DFT results

Compound; Case; Method; Remark; Core-level Si 2p3/2 binding energy (from the vacuum level of the adsorbate-free surface, calibrated to one measured line) [eV]
clean (-111)-oriented monoclinic HfO2 surface; Si atom (bonded to O and 3 C) of intact adsorbed SiMe3(OMe), coverage = 0.76/nm2; HSE06 ΔSCF on r2SCAN+rVV10 geometries; its lab check passed, but had no case like this; 106.84